DFT results

RPBE//rev-vdW-DF2 run on reaction Pt(cyclo[CH2CH2CHCHCH2CHCHCH])* → Pt* + cyclo[CH2CH2CHCHCH2CHCHCH]* on Si-terminated PtSi(011) (axes b < a < c) (remark: a much lower path may exist; no saddle, and the path may rise further) finished: energy of the proposed path's top above the adsorbed reactant = 1.11 eV
rev-vdW-DF2 run on Al(CH3)Cl2* → AlCl2* + CH3* on W(110) (remark: this method missed its lab check; no saddle, as the path falls straight to the products) finished: energy of the proposed path's top above the adsorbed reactant = 0.31 eV, energy of the proposed path's top relative to the gas-phase reactant = -2.08 eV
optB88-vdW//rev-vdW-DF2 run on NbH3* → NbH2* + H* on the Si-terminated NbSi2(10-12) surface (remark: the same calculation in rev-vdW-DF2 missed its lab check; the surface itself rearranges; no saddle, and the path may rise further) finished: energy of the proposed path's top above the adsorbed reactant = 0.07 eV
rev-vdW-DF2 run on elementary step MoCl5* → MoCl4* + Cl* on Si-covered Mo(110) with 10.7 preadsorbed Si atoms per nm², slab cell with a surface area of 1.12 nm² (remark: this method missed its lab check on clean surfaces' barriers; an adsorbed state may be short-lived; it may split as it lands; no saddle, as the path falls straight to the products) finished: energy of the proposed path's top above the adsorbed reactant = 0.03 eV
optB88-vdW//rev-vdW-DF2 run on the reaction Ru(cyclo[CH2CHCHCHCHCH])(cymene)* → Ru(cymene)* + cyclo[CH2CHCHCHCHCH]* on Ru(0001), cymene: p-cymene (remark: the same calculation in rev-vdW-DF2 missed its lab check; the barrier may be far too high, as the path may not begin at the reactant's lowest pose; no saddle, as the path falls straight to the products) finished: energy of the proposed path's top above the adsorbed reactant = 0.85 eV
r2SCAN+rVV10//rev-vdW-DF2 run on decomposition of adsorbed AlH2(CH3) to adsorbed AlH2 and adsorbed CH3 on Al/Co-terminated CoAl(110) (remark: the same calculation in rev-vdW-DF2 missed its lab check; no saddle, as the path falls straight to the products; the slab's lower magnetic state isn't used) finished: energy of the proposed path's top above the adsorbed reactant = 1.20 eV, energy of the proposed path's top relative to the gas-phase reactant = -3.03 eV
rev-vdW-DF2 run on Al(C2H5)3* dissociation to Al(C2H5)2* and C2H5* on Al–Ni-terminated NiAl(110) with an adlayer of 12.8 Al atoms nm⁻², slab cell with a surface area of 0.94 nm² (remark: this method missed its lab check on clean surfaces' barriers; an adsorbed state may be short-lived; no saddle, as the path falls straight to the products) finished: energy of the proposed path's top above the adsorbed reactant = 0.00 eV
RPBE//rev-vdW-DF2 run on reaction O2* → 2 O* on Ni/Si-terminated NiSi(010) (axes b < a < c) (remark: it probably has a faster way to split; no saddle was found on the path) finished: energy of the proposed path's top above the adsorbed reactant = 0.00 eV, energy of the proposed path's top relative to the gas-phase reactant = -2.56 eV